reaction Al(N(CH3)2)(Me-amd)* → Al(N(CH3)2)* + Me-amd* on Al/Cu-terminated θ-CuAl2(101), Me-amd: N,N'-dimethylacetamidinate | optB88-vdW//rev-vdW-DF2 (remark: the same calculation in rev-vdW-DF2 missed its lab check; the saddle has no imaginary mode on a rigid slab) | E_TS − E_IS, with the adsorbed reactant as initial state: 1.03 eV
AlN(0001) covered with H, neutral Sb atom on N's site, H on three top atoms in four, 1.00 nm² cell | rev-vdW-DF2//r2SCAN+rVV10 (remark: r2SCAN+rVV10 missed its lab check; includes a rearrangement of the surface; other bonds change too) | segregation energy from the sixth atomic layer to the second atomic layer (negative if favourable): -6.13 eV
amorphous Ga2O3, Ga atom (bonded to 4 O; to 5 O without the defect; 2.05 Å from the defect) at an O vacancy (charge 0; the missing O was bonded to 3 Ga; nearest metals Ga at 1.6 Å, Ga at 1.8 Å, Ga at 2.1 Å, Ga at 3.1 Å and Ga at 3.3 Å) | HSE06 on r2SCAN geometries (remark: such values missed their lab check; a learned potential made the glass) | ⁷¹Ga NMR quadrupolar coupling parameter C_Q: 20.8 MHz
InP in F-43m, #216, substitutional Fe on the In site at the In-core 30° Shockley partial, Burgers vector 1/6⟨112⟩, line along ⟨110⟩, glide plane (111), core structure: glide set, with its core atoms paired along the line, one defect per 16.7 Å of line | HSE06 on r2SCAN geometries (remark: the same calculation in r2SCAN missed its lab check in Si) | binding energy to the dislocation in charge state 0 (positive = attractive): 0.45 eV
reaction ZrCpCl3* + Al(CH3)3* → Al(CH3)3Cl* + ZrCpCl2* on Al-terminated D023-ZrAl3(110) | harmonic transition-state theory on r2SCAN+rVV10//rev-vdW-DF2 (remark: the same calculation in rev-vdW-DF2 missed its lab check on barriers; only an estimate, as no saddle converged) | lg(k_f/s⁻¹) at 200 °C, site-normalised, unit coverages: 4.6 | lg(k_f/s⁻¹) at 300 °C, site-normalised, unit coverages: 6.0 | lg(k_f/s⁻¹) at 400 °C, site-normalised, unit coverages: 7.0 | log10 of the reverse rate constant in s⁻¹ at 300 °C, per site at unit coverages: 7.3
Si3N4 layer on the (001) surface of silicon, Si atom (bonded to 1 H at 1.43 Å and 3 N at 1.71 to 1.76 Å; bonded to the added H; 3.6 Å into the amorphous Si3N4 from the interface) at interstitial H (charge -1; 4.6 Å into the amorphous Si3N4 from the interface) in a stack | HSE06 (remark: one small model of the interface) | ground-state IAO charge of Si: 1.23 e
initially bare α-quartz SiO2(0001), closed by siloxane bridges, after replacing 7.0 O per nm² by S, 1.44 nm² cell | r2SCAN+rVV10 | ⟨q_Bader⟩, added S, CN_Si = 2: -1.40 e | mean S-Si bond length for added S bonded to 2 Si: 2.131 angstrom
Si(100)-2×1 with the dangling bond of every dimer atom saturated by one H, etch step (*Si)2(*SiH)SiBr + Br2(g) → (*Si)(*SiH)SiBr2 + *SiBr (Br2 breaking the Si-Si back bond), 1.18 nm² cell | HSE06-D3(BJ)//r2SCAN+rVV10 (remark: its k-points omit Γ, so the gap may be too wide) | theoretical energy gap E_g of the thin slab with its surface states prior to the reaction: 2.10 eV | HOMO level of the slab before the etch step (E_vac = 0): -5.72 eV | E_LUMO (slab, before reaction, vs. vacuum): -3.61 eV | theoretical gap between the highest occupied and lowest unoccupied levels of the thin slab, surface states included, after the step and loss of any gaseous product: 2.16 eV | E_HOMO − E_vac of the slab (after the step, any gaseous product desorbed): -5.89 eV | E_LUMO of the reacted slab (E_vac = 0, any gas product removed): -3.72 eV
In–As bond cleavage in In(OH)2(H2O)-AsH2 (a cluster model of InAs) by HF in aqueous solution, 3 further explicit waters, etchant at 1 mol/L, a path on which the metal first binds the new group | ωB97M-V/C-PCM//B3LYP-D4 (remark: this method missed its lab check; in ωB97M-V/SMD it lies below a neighboring minimum, so is no barrier from that side; includes the metal's uptake of water; the metal may hold too few waters) | relative Gibbs energy of TS3 (In-As scission, 25 °C, separated reactants = 0): 3.7 kJ mol⁻¹
Ge, complex formed by a vacancy and C at a substitutional site, at the measured lattice, charge -1, spin 1/2, about Cs symmetry, nucleus: Ge with 1 C at 1.99 Å and 3 Ge at 2.48 to 2.51 Å, 1.99 Å from the atom with the most spin, mean of 3 alike | HSE06 (remark: sensitive to the k-mesh; the isotropic part lacks core polarization) | ⁷³Ge principal hyperfine coupling constant of smallest magnitude: 11.6 MHz | germanium-73 hyperfine tensor eigenvalue with the middle absolute value: 12.8 MHz | germanium-73 hyperfine interaction along the principal axis of strongest coupling: 13.4 MHz
bare ruthenium (0001) substrate, band of the bend of CH bonded to two C, Pt and Ru (the 8th highest in wavenumber of 8 such; 2 modes per cell) at the reacting site after the step Pt(MeCp)Me3 → C9H15Pt* + H* (Pt(MeCp)Me3 dissociates at a C-H bond of the ring's methyl), 1.0 nm² cell | rev-vdW-DF2 (remark: not checked against measurements; the product may have lower forms) | IR intensity per cell with the field normal to the surface: 9.3 km/mol
wurtzite GaN in P63mc, Be on Ga's site next to Mn on Ga's site, charge +1, spin 1, about Cs symmetry, nucleus: Ga with 4 N at 1.93 to 2.02 Å, 3.2 Å from the atom with the most spin, mean of 2 alike | DD-PBE0 on HSE06 geometries | ⁶⁹Ga quadrupolar coupling constant C_Q: 22.8 MHz | N↑ − N↓ in the atom's Voronoi cell: 0.007 electrons
AlN, complex formed by a Mg-on-Al substitution and a Ge-on-Al substitution, charge +1, spin 1/2, about Cs symmetry, nucleus: N with 3 Al at 1.91 Å and 1 Mg at 2.20 Å, with the most spin | r2SCAN on HSE06 geometries | C_Q(¹⁴N): 4.10 MHz | N↑ − N↓ in the atom's Voronoi cell: 0.528 electrons
Si0.5Ge0.5(100)-(2×1):H with one H per dimer atom, C atom (in C2H6Al; bonded to 3 H and Al; one of 2 alike) of the adsorbed product of the step Si-H* + AlMe3 → Si-AlMe2* + CH4, coverage 0.82 per nm² | r2SCAN+rVV10 (remark: one random arrangement of the alloy; the product may have lower forms) | d_min(C–H): 1.09 angstrom | longest C–H bond: 1.10 angstrom | d_C-Al: 1.95 angstrom | height relative to the topmost heavy atom of the surface before adsorption: 3.7 angstrom
Ga7AlAs8 in F-43m, #216, Gd-on-Ga substitution, an ordered alloy, on the 24g site with 4 As neighbours at a mean 2.46 Å | HSE06 | r_min(Gd–As), charge state q = 0: 2.73 angstrom | off-center distance of the Gd dopant, charge state 0: 0.17 angstrom
monoclinic ZrO2 in P21/c, Nb on Zr's site next to interstitial F, charge +1, spin 1/2, about C1 symmetry, nucleus: Nb with 7 O at 1.91 to 2.33 Å, part of the defect, 3.91 Å from the atom with the most spin | r2SCAN on HSE06 geometries (remark: not checked against measurements; a lower, rearranged state exists) | ⁹³Nb NQCC: -79.3 MHz
splitting of the Si–N linkage of Si(OSiH3)2(NH2)-NHSiH3 (a molecular model of silicon oxynitride) by the H2PO4⁻ anion in aqueous media, 3 further explicit waters, etchant at 1 mol/L, associative path | LC-ωPBE-D3(BJ)/SMD//B3LYP-D4 (remark: this method missed its lab check; probably overstates the barrier, as another protonated group would leave first; ωB97M-V's Si-N barriers are far below those from measured etch rates) | largest free energy barrier at 25 °C measured from the reactants or any preceding minimum: 47.7 kJ mol⁻¹ | decadic logarithm of the Eyring–Polanyi rate per bond in s⁻¹ at 25 °C with etchant at 1 mol dm⁻³: 4.4
amorphous SiO2 with an orthorhombic Hf0.5Zr0.5O2(100) overlayer, O vacancy with 2 Al in place of Hf and Zr beside it (charge 0; 1.1 Å into the orthorhombic Hf0.5Zr0.5O2 from the interface; nearest its centre are O at 1.7 Å, Al at 2.1 Å and O at 2.1 Å) in a stack | PBEsol on HSE06 geometries (remark: atoms' shifts narrowly missed their lab check; one small model of the interface; the alloy is an ordered stand-in) | defect-induced Hf 4f core-level binding-energy shift without final-state effects, for an individual atom 3.1 Å from the defect centre: 0.02 eV | defect-induced O 1s core-level binding energy shift (initial-state approximation, single atom at 3.3 Å from the defect centre, 3rd highest in value of 3 groups there): -0.60 eV | initial-state ΔBE(O 1s) due to the defect (single atom, 2nd highest ΔBE of 3 site types 3.3 Å from defect center): -0.17 eV | initial-state O 1s binding-energy shift caused by the defect (mean over 2 atoms 3.3 Å from the defect's centre, the highest in value of 3 sorts there): 0.18 eV | defect-induced Si 2p core-level binding-energy shift without final-state effects, for an individual atom 3.5 Å from the defect centre: 0.15 eV | defect-induced Zr 3d core-level binding-energy shift without final-state effects, for an individual atom 3.6 Å from the defect centre: 0.00 eV
(P + Li)-doped rutile TiO2 (16-f.u. cell, Ti sites substituted with 3 P and 1 Li), lowest arrangement found, stress-free, space group P1, the ideal rutile cell's axes a ≤ b, single domain at 0 K and fixed strain | LDA (remark: the same calculation in r2SCAN+rVV10 missed its lab check; the rutile cell can't hold a distortion that may lower it; the cell is polar, so this may be a frozen ferroelectric's response; undoped rutile TiO2 comes out much too soft) | effective k value along c over ±1 MV/cm: 50.9 | induced dipole moment per unit volume at 1 MV/cm along +c or −c, whichever is dielectrically stiffer: 4.41 μC/cm² | dielectric energy density at 1 MV/cm along the stiffer of the ±c directions: 2.20 J/cm³ | dielectric polarization induced by a c-axis bias of 1 MV/cm of the softer polarity: 4.44 μC/cm² | stored energy density at 1 MV/cm along c (softer field polarity): 2.22 J/cm³
bare bixbyite In2O3(111), surface O atom (bonded to H and 3 In; 0.1 Å above the adsorbate-free surface's top heavy atom) beside reacted HBr (split into Br (on In) and H (on O)), coverage 0.56 per nm² | r2SCAN ΔSCF on r2SCAN+rVV10 geometries (remark: its lab check passed, but had no case like this; other products may be lower) | O 1s binding energy (referenced to the vacuum level of the adsorbate-free surface, calibrated to one measured line): 537.05 eV | E_B(O 1s) − E_B(substrate O 1s): 2.11 eV | initial-state term of ΔE_B(O 1s) relative to the substrate line: 0.96 eV | screening component of the substrate-referenced oxygen 1s binding-energy shift: 1.15 eV
Ni2Al3 in P-3m1, #164, I interstitial defect, most stable site, I takes a site of Al and pushes that atom out, I next to 6 Ni and 6 Al, host Al displaced off the lattice sites | r2SCAN | Bader charge on I: -0.40 e | I Bader volume: 22.2 Å^3
protolytic elimination of CH3OH from SiH(OCH3)3 + H2 to form SiH2(OCH3)2 in the gas phase | r2SCAN-D4//ωB97X-D3(BJ) (remark: the same calculation in ωB97M-V missed its lab check on activation energies) | enthalpy barrier at 298 K with respect to the free reactants on the singlet potential energy surface: 207.0 kJ mol⁻¹
amorphous Ga-Zn oxide (Ga:Zn = 1:1), O atom (neighbours Ga at 1.84 Å (which has 4 O), Zn at 1.89 Å (4 O), Zn at 2.07 Å (4 O)), defect-free, quenched sample 7, 1 eV broadening, energy scale calibrated to ZnO's measured peak | r2SCAN with half a core hole (remark: not checked against measurements; a learned potential made the glass) | peak absorption cross section at the oxygen K edge (1st peak out of 4): 1.13 Mb | X-ray absorption cross-section σ at the 2nd of 4 O K-edge peaks: 0.99 Mb | O K-edge absorption cross section at the 3rd of 4 peaks: 0.85 Mb | oxygen K-edge X-ray absorption cross section at peak 4 of 4: 0.48 Mb
α-Al2O3, Pt-on-Al substitution, net spin 1 μB at charge -2 and 0 μB at charge -3 | r2SCAN (remark: one charge is never the lowest (negative U); such energies were too low in their lab check) | vertical PL energy, conduction band electron captured by the defect at q = -2: 0.31 eV | vertical photoionisation energy for electron release from charge state -3: 3.43 eV | vertical emission energy for radiative hole capture at charge state -3: 3.72 eV | vertical photoionization energy for hole emission from charge state -2: 6.84 eV
two H sitting in one O vacancy of amorphous In-Ga oxide having In:Ga = 1:5, Fermi level at the conduction band minimum, against ½O2 and ½H2 | HISS (remark: a learned potential made the glass; not checked against measurements) | SD of E_form over sites (charge state +2): 0.50 eV
amorphous Ga-Zn-O with Ga:Zn = 5:1, O atom (bonded to 2 Ga and 1 Zn at 1.83 to 2.03 Å), defect-free, quenched sample 6 | r2SCAN (remark: such values missed their lab check; a learned potential made the glass) | oxygen-17 quadrupolar coupling C_Q: 3.99 MHz | electric field gradient asymmetry parameter: 0.46
CoSi2 in Fm-3m, #225, O interstitial defect, another low site, O next to 2 Si and 2 Co, 1.33 Å from the nearest ideal Si site | r2SCAN | energy quantum of the softest of the three localised oxygen vibrations with the host held fixed: 18 meV | energy quantum of the second-highest of the three localised oxygen vibrations with the host held fixed: 62 meV | highest vibrational mode energy ħω of O (host atoms fixed): 108 meV
CF2 on clean RuO2(110), coverage 0.85 per nm², intact | vdW-DF2 (remark: the same calculation in r2SCAN+rVV10 missed its lab check) | binding energy to the surface (negative if bound): -2.16 eV
amorphous oxide with a metal composition of In:Ga:Zn = 1:4:1, Ga atom (bonded to 4 O at 1.81 to 1.88 Å) (the lower in coupling of 2 such), defect-free, quenched sample 4 | HSE06 on r2SCAN geometries (remark: such values missed their lab check; a learned potential made the glass) | ⁷¹Ga NMR quadrupolar coupling parameter C_Q: 17.0 MHz
aqueous conversion of [Ba(C2H4NO2)(H2O)8]⁺ (capped square antiprismatic, singlet, ligand bound by 1 carboxyl O) to [Ba(C2H4NO2)(H2O)7]⁺ (dodecahedral, singlet, ligand bound by 1 carboxyl O), balanced by liquid water; ligand, in any protonation state: glycinate | LC-ωPBE-D3(BJ)/SMD//B3LYP-D4 with no outer waters (remark: not checked against measurements) | standard free energy change ΔG° at 25 °C: -6.4 kJ mol⁻¹
amorphous Ga-Zn-O with Ga:Zn = 1:2, Ga atom (neighbours O at 1.75, 1.78 and 1.80 Å; nearest metal Zn at 3.12 Å; 2.46 Å from the defect) at an O vacancy (charge +2; the missing O was bonded to 1 Ga and 2 Zn; nearest metals Zn at 2.1 Å, Zn at 2.1 Å, Ga at 2.5 Å, Zn at 2.9 Å and Zn at 3.3 Å) | HSE06 on r2SCAN geometries (remark: such values missed their lab check; a learned potential made the glass; includes a lasting rearrangement of the glass) | ⁷¹Ga NMR quadrupolar coupling parameter C_Q: 67.1 MHz | electric field gradient asymmetry parameter: 0.26
β-Si3N4(0001) with NH2 at 6.0 × 10¹⁴ cm⁻² and NH at 6.0 × 10¹⁴ cm⁻², reaction Si-N-H* + Ti(NMe2)4 → Si-N-Ti(NMe2)3* + HNMe2 (next cycle's ligand exchange; following N-H* + SiCl4 → N-SiCl3* + HCl and then N-SiCl3* + NH3 → N-SiCl2(NH2)* + HCl and then N-SiCl2(NH2)* + NH3 → N-SiCl(NH2)2* + HCl and then N-SiCl(NH2)2* + NH3 → N-Si(NH2)3* + HCl; the grafted Si is bonded to one NH of the surface), 1.50 nm² cell | transition-state theory on rev-vdW-DF2//r2SCAN+rVV10 (remark: r2SCAN+rVV10 missed its lab check on barriers) | log10 k for the surface reaction of the adsorbed reactant (k in s⁻¹, 100 °C): 4.5 | log10 k for the surface reaction of the adsorbed reactant (k in s⁻¹, 200 °C): 6.0 | log10 k for the surface reaction of the adsorbed reactant (k in s⁻¹, 300 °C): 7.1 | log10 k for the surface reaction of the adsorbed reactant (k in s⁻¹, 400 °C): 7.8